HSEsol predicts that Hg3S2I2 (space group Imma) has a magnetic moment per atom of 0.00 μ_B/atom. r2SCAN+rVV10 predicts that VSbO4 (vanadium antimonate) (space group P1) has a magnetic moment per atom of 0.00 μ_B/atom.